DFT results

La2O2Zr [I4/mmm] by PBEsol => density of states within about 0.2 eV of the Fermi level 1.562 states/eV per atom
La6SnPb2 [Amm2] by vdW-DF3-opt2 => density of states within about 0.2 eV of the Fermi level 1.091 states/eV per atom
CoV5 [Cmmm], +1.5% (001) biaxial strain, out-of-plane dimension fixed by r²SCAN => density of states within about 0.2 eV of the Fermi level 0.916 states/eV per atom, energy relative to the unstrained cell 7.554 meV/atom, mean in-plane stress, positive in tension 6.405 GPa
Sc2Rh4PbAl [P4/mmm] by HSEsol => density of states within about 0.2 eV of the Fermi level 0.242 states/eV per atom, shear modulus (Hill average) 91.02 GPa, Young's modulus (Hill average) 234.2 GPa, elastic constant C11 292.5 GPa, elastic constant C12 120.7 GPa, elastic constant C13 139.3 GPa
h-PRuZr, -0.5% biaxial strain parallel to (11-20) by r²SCAN (remark: doubtful: the average over energy may be far from the value at the Fermi level itself, and can even change the other way) => density of states within about 0.2 eV of the Fermi level 0.608 states/eV per atom
I [I4/mmm] by r²SCAN+D3(BJ) => density of states within about 0.2 eV of the Fermi level 0.481 states/eV per atom
Mo5Ta3 [Imm2] by optB88-vdW => density of states within about 0.2 eV of the Fermi level 0.499 states/eV per atom
Hf5S4 [I4/m] by PBEsol+SOC (remark: doubtful) => density of states within about 0.2 eV of the Fermi level 0.488 states/eV per atom
TiNb4Mo [F-43m] by AM05 => density of states within about 0.2 eV of the Fermi level 1.091 states/eV per atom
InAlSe2 [P4/mmm] by LDA => density of states within about 0.2 eV of the Fermi level 0.457 states/eV per atom, mean Fermi velocity 8.166 10⁵ m/s
cubic perovskite CaCrO3 by r²SCAN+rVV10 (remark: not the ground state) => density of states within about 0.2 eV of the Fermi level 0.726 states/eV per atom, spin polarisation near the Fermi level 100 %, largest spin moment on one atom 1.743 μB; vs expt.: CaCrO3 (orthorhombic perovskite, Pnma): ordered moment = 1.09 μB (for Cr)
Ni2Ru3Si5 [R-3m] by r²SCAN => density of states within about 0.2 eV of the Fermi level 0.692 states/eV per atom